First-principles data

Crystal & Symmetry & System & Method & Surface energy [J/m²] \\
\hline
(110)-oriented AlCoRhTi surface & P4mm, tetragonal & 8.5 Å thick film & DFT-PBEsol & 1.86 \\